{"compound": "4H-silicon carbide", "space_group": "#186", "system": "defect pair of a Be-on-Si substitution and a Mg-on-Si substitution, both defects at cubic (k) sites of the Si sublattice, net magnetic moment 0 μB at q = -2 and 1 μB at q = -3, not the lowest-energy form but a metastable one at q = -3", "method": "r²SCAN + one-dimensional multiphonon theory with HSE06 coupling", "remark": "the spin is unsure; the pair isn't bound at some charges; such values missed their lab check badly, and real capture can be far faster", "direct multiphonon electron capture cross-section at 300 K, charge state -2 [cm²]": 2.6e-24}